| formula | space group | case | theory | remark | result | experiment |
|---|---|---|---|---|---|---|
| bismuth orthovanadate | P4/nbm, No. 125 | +0.8% uniaxial strain along [100] | PBEsol | - | unit cell dimension c 4.784 Å; density 7.168 g cm⁻³; average nearest-neighbor distance 1.849 Å; distance from bismuth to the closest atom in its first coordination shell 2.437 Å; distance from bismuth to the furthest atom in its first coordination sphere 2.457 Å; mean lateral strain ε_lat -0.255 % | unstrained BiVO4 (pucherite, Pbcn): density = 6.63 g/cm³ (calculated from unit cell, X-ray) |
| ordered AlTe₀.₅Se₀.₅ | R3m, No. 160 | - | PBE+D3(BJ) | doubtful | unit cell dimension c 24.91 Å | - |
| ordered Mg₀.₅Hg₀.₅ | R-3m, No. 166 | - | PBEsol | doubtful | unit cell dimension c 13.49 Å | - |
| Sn4S7Se | R3m | -1.6% biaxial strain in the (10-10) plane | LDA | - | unit cell dimension c 17.44 Å; density 4.817 g cm⁻³; average nearest-neighbor distance 2.554 Å; distance from sulfur to the closest atom in its first coordination shell 2.538 Å; distance from sulfur to the furthest atom in its first coordination sphere 2.575 Å; lattice strain Δd/d_0 of the (10-10) planes 0.989 % | - |